Computed values

RuPt4NiSi4 [Amm2] by LDA (remark: doubtful: it includes the strain energy of another functional's geometry) -> formation energy per atom -0.6 eV per atom
rhombohedral Mg2 Pb1 Se4 Sn1 [R3m] by PET-OMat-S (machine-learned potential) -> formation energy per atom -0.8 eV per atom
tetragonal Ti8 V1 [I4/mmm] by PBEsol -> formation energy per atom 0.1 eV per atom
monoclinic C1 N1 Nb1 V1 [C2/m] by LDA (remark: doubtful: it includes the strain energy of another functional's geometry) -> formation energy per atom -1.1 eV per atom
Mg4HgS4Te [Cm] by MACE-MPA-0 (machine-learned potential) -> formation energy per atom -1.1 eV per atom
tetragonal Ca1 O2 [I41/amd] by RPA@r2SCAN -> formation energy per atom -1.3 eV per atom; vs measured: Ca1 O2 (I4/mmm): formation enthalpy = -659.4 kJ/mol (298 K)
orthorhombic C4 Ti3 V1 [Cmmm] by MACE-MPA-0 (machine-learned potential) -> formation energy per atom -0.8 eV per atom
tetragonal Br7 Cu1 Rb2 [I4/mmm] by LDA (remark: doubtful: it includes the strain energy of another functional's geometry) -> formation energy per atom -1.1 eV per atom
orthorhombic Cd1 Pd3 Y3 Zn2 [Amm2] by PBEsol -> formation energy per atom -0.7 eV per atom
cubic Co1 O6 P1 Sr2 [Fm-3m] by MS-B86bl -> formation energy per atom -2.0 eV per atom
hexagonal Ni3 W1 [P63/mmc] by r2SCAN -> formation energy per atom 0.0 eV per atom
triclinic B2 Co1 Fe1 [P1] by PET-OMat-S (machine-learned potential) -> formation energy per atom -0.4 eV per atom
Y2Ag6Al [C2/m] by r2SCAN -> formation energy per atom -0.2 eV per atom
ZrPt2S4Te2 [C2/m] by rev-vdW-DF2 -> formation energy per atom -0.6 eV per atom
UPd2Si2 [I4/mmm] by LDA -> formation energy per atom -0.6 eV per atom
VTaSiC3 [P3m1] by PBEsol -> formation energy per atom 0.1 eV per atom